1. Ba2SrAu3Zn6Ga3 (Fmm2): r2SCAN mean distance from Sr to its 18 nearest neighbours 3.509 Å